Computed values

An Au-for-Ga substitution (site 1 of 2) in hexagonal Ga2S3 (site fraction 1/12) was studied in GGA-PBEsol, where its substitution energy equals 2.79 eV.
A (100) film of Ba2PtPd (about 11 Å thick (on the ordered crystal's own axes), with Ni for the outermost Pd) was studied in GGA-PBEsol, where its mean distance to the nearest neighbour equals 2.766 Å, its height between the outermost atoms equals 9.274 Å and its distance from a replaced site to the nearest atom of the rest of the film equals 2.424 Å.
A S-for-I substitution (site 1 of 2) in H2I3 (space group #43) (site fraction 1/18) was studied in HSE06+D3(BJ) (remark: doubtful), where its density of states within about 0.4 eV of the Fermi level equals 0.293 states/eV per atom.
A (001)-oriented surface of SnTa (space group #198) (10.8 Å slab) was studied in r2SCAN+SOC, where its surface energy equals 1.43 J/m2.
An atomically thin sheet of VTeSe4 (space group #12) (3-layer-thick film) was studied in rVV10, where its mean distance to the nearest neighbour equals 2.606 Å, its height between the outermost atoms equals 15.21 Å and its mean spacing of the layers equals 6.027 Å.
Within PET-OMat-S (machine-learned potential), L12 Al3Tm is found to have a formation energy of -0.40 eV/atom.
Within GW (G₀W₀@r2SCAN), a Se-for-S substitution (3-fold site) in AuAgS2 (space group #14) (dopant: Se, 3.12%) is found to have a theoretical widest gap near the Fermi level of 1.235 eV and a theoretical gap between filled and empty levels of 1.235 eV.
TiHfN2Se (space group #12) was studied in r²SCAN, where its density of states within about 0.4 eV of the Fermi level equals 0.076 states/eV per atom and its energy of mixing from Ti2N2Se and Hf2N2Se in the P-3m1 structure equals 19.36 meV/atom.
Within DD-r2SCANH, a Cl-for-O substitution (site 3 of 5) in VBiSrO5 (space group #2) (site fraction 1/20) is found to have a theoretical gap between filled and empty levels of 2.684 eV, a net spin moment of the cell of 1 μB and a largest spin moment on one atom of 0.170 μB.
Within r²SCAN, a (10-11)-oriented surface of TaSc6O12 (space group #148) (11.8 Å slab) is found to have a density of states within about 0.2 eV of the Fermi level of 0.458 states/eV per atom.
Within PET-MAD-S 1.6 (machine-learned potential), AgCuPd4Sc6 (space group #139) is found to have a bulk modulus of 94 GPa.
Within r2SCAN+rVV10, a (001)-oriented surface of Ti5O2 (space group #15) (10.7 Å slab) (remark: doubtful: it includes the strain energy of another functional's geometry) is found to have a surface energy of 2.46 J/m2.
Ni substituting for Co (site 1 of 3) in Co6Pd (space group R-3m) (16.7% Ni) was studied in AM05, where its density of states within about 0.4 eV of the Fermi level equals 1.171 states/eV per atom, its spin polarisation near the Fermi level equals -68.66 %, its net spin moment of the cell equals 9.349 μB and its largest spin moment on one atom equals 1.779 μB.
A Fe-for-Co substitution in CoLa2MgC (space group #123) (site fraction 1/6) was studied in rev-vdW-DF2 (remark: doubtful: it includes the strain energy of another functional's geometry), where its substitution energy equals 0.13 eV.
A (110)-oriented surface of TaCrC2 (space group #123) (10.8 Å slab) was studied in r2SCAN+SOC (remark: doubtful), where its work function equals 4.08 eV.
Within AM05, an atomically thin sheet of TeSe2 is found to have an electron affinity of 5.15 eV.